formula, symmetry, functional, NN Pt–Sn separation [angstrom], NN Mg–Pt separation [angstrom]
Mg2PtSn2, C2/m, r2SCAN, 2.71, 2.79